{"formula": "Ti2ZrHfSi8", "sg": "Cm", "case": "Ta_Ti, dopant: Ta, 25%", "xc": "r²SCAN", "lattice parameter a [Å]": 7.196, "b [Å]": 7.227, "c-axis length [Å]": 7.330, "average distance from the dopant site to its 10 nearest neighbors [Å]": 2.699, "change in cell volume per atom [%]": 0.348}
{"formula": "ReMoS4", "sg": "Cm", "xc": "PBE+D3(BJ)", "lattice parameter a [Å]": 12.14, "b [Å]": 3.115, "c-axis length [Å]": 5.455, "density [g/cm^3]": 6.685, "average nearest-neighbor distance [Å]": 2.385, "cell angle beta (conventional cell) [deg]": 98.69}
{"formula": "ZnMg2O3", "sg": "P-1", "xc": "GGA-PBEsol", "lattice parameter a [Å]": 2.995, "b [Å]": 5.181, "c-axis length [Å]": 7.911}
{"formula": "TiGeO4", "sg": "Cmmm", "case": "In_Ge, substitution level 1/4", "xc": "r²SCAN", "lattice parameter a [Å]": 6.505, "b [Å]": 6.460, "c-axis length [Å]": 2.966, "average distance from the dopant site to its 6 nearest neighbors [Å]": 2.114, "change in cell volume per atom [%]": 4.635}